α-cristobalite SiO₂(101) slab bearing 4.9 single silanols (≡Si-OH) per square nanometer of surface, band of the O-H stretch of hydrogen-bonded OH bonded to Hf and Si (one mode per cell) at the reacting site before the step O-HfI3* + NH3 → O-HfI2(NH2)* + HI (earlier: HfI4 binds at O-H and loses I as HI), 1.6 nm² cell
functional: r2SCAN+rVV10
remark: such values missed their lab check in r2SCAN+rVV10
harmonic frequency: 3491 cm-1
harmonic band position after H → D exchange: 2543 cm-1